Simulation summary

With GGA-PBEsol, we obtain for LiGaSSe (space group No. 24) ((010) plane strained biaxially by -1%) (remark: without LO-TO splitting) a highest-frequency Γ mode without LO–TO splitting of 381 cm^-1.

Calculations on barium oxide (Ba2O) (space group No. 129) with WC yield a near-Fermi-level density of states (DOS, window half-width ≈ 0.2 eV) of 0.683 states/eV per atom.

Calculations on InGa3PBi3 (space group No. 25) with PET-OMat-S (machine-learned potential) yield a formation enthalpy of 0.02 eV per atom.

Calculations on La2Br4ICl (space group No. 38) with evGW0@r2SCAN yield a calculated E_gap of 5.35 eV.